Simulation summary

Ti2V4Pd3 in Fmm2, +4.5% shear strain between [010] and [001] | SevenNet-l3i5 (machine-learned potential) | energy difference ΔE with respect to the unstrained lattice 5.442 meV/atom | shear stress τ 2.622 GPa
RuSn2 in I4/mcm, -0.8% uniaxial strain along [100] | PET-OMat-S (machine-learned potential) | energy difference ΔE with respect to the unstrained lattice 0.546 meV/atom | applied uniaxial stress (σ > 0 for tension) -1.133 GPa
WTi2S2Se4 in P3m1, -2% biaxial strain in the (0001) plane | GFN1-xTB (tight binding) (remark: doubtful: it relaxed to a cell whose proportions differ from the given one's by over 8%) | energy difference ΔE with respect to the unstrained lattice 5.431 meV/atom | average in-plane stress (tensile positive) -2.544 GPa
Mo2W2PdPt7 in Pmm2, +1.5% biaxial strain in the (001) plane, other dimensions held | DFT-r2SCAN (remark: doubtful) | energy difference ΔE with respect to the unstrained lattice 14.33 meV/atom
monoclinic CdGeNSr₂ in P2₁/m, #11, -3% isotropic strain within the (001) plane | DFT-HSE06 (remark: doubtful) | energy difference ΔE with respect to the unstrained lattice 14.83 meV/atom
InGa3Al2N6 in C222, -2% biaxial strain in the (001) plane | DFT (LDA) | energy difference ΔE with respect to the unstrained lattice 7.553 meV/atom | average in-plane stress (tensile positive) -5.416 GPa
MgCuZn2Se4 in I-42m, +2% uniaxial strain along [100], other dimensions held | PET-OMat-S (machine-learned potential) | energy difference ΔE with respect to the unstrained lattice 1.909 meV/atom | applied uniaxial stress (σ > 0 for tension) 1.275 GPa
tetragonal platinum tetrafluoride in I4₁md, #109, +0.75% [110] uniaxial strain | PET-OMAD-S (machine-learned potential) | energy difference ΔE with respect to the unstrained lattice 0.077 meV/atom | applied uniaxial stress (σ > 0 for tension) 0.199 GPa
tetragonal Pt₈Rh in I4/mmm, #139, +0.75% [001] uniaxial strain | MACE-MPA-0 (machine-learned potential) | energy difference ΔE with respect to the unstrained lattice 0.309 meV/atom | applied uniaxial stress (σ > 0 for tension) 0.855 GPa
monoclinic Ge₂Se₃Sn₄Te₃ in P2/m, #10, -1% isotropic strain within the (001) plane | DFT-PBEsol | energy difference ΔE with respect to the unstrained lattice 1.394 meV/atom | average in-plane stress (tensile positive) -0.798 GPa
Hg5SeTe4 in I-4m2, +5.4% shear strain between [001] and [110] | DFT-r2SCAN | energy difference ΔE with respect to the unstrained lattice 6.089 meV/atom | shear stress τ 1.058 GPa
tetragonal NiV in P4/mmm, #123, -1% [001] uniaxial strain | MEAM (force field) | energy difference ΔE with respect to the unstrained lattice 1.298 meV/atom | applied uniaxial stress (σ > 0 for tension) -3.361 GPa